First-principles data

formula & space group & method & result \\
\hline
Hf$_{2}$C & R$\bar{3}$m, No. 166 & DFT (r2SCAN) & Fermi-level density of states 0.65 per eV per atom \\
ZnAuScY & F$\bar{4}$3m, No. 216 & DFT (r2SCAN) & imaginary part of the interband dielectric function at 3 eV 10; imaginary part of the interband dielectric function at 5 eV 7.8 \\
Cu$_{2}$SbF$_{8}$ & C2/m, No. 12 & r2SCAN+U & m(Cu) 0.42 μB \\
Hf$_{3}$Se$_{4}$ & P6$_{3}$/m, No. 176 & DFT (r2SCAN) & hafnium 5d density of states at the Fermi energy per eV per hafnium atom 0.38; selenium 4p density of states at the Fermi energy per eV per selenium atom 0.042 \\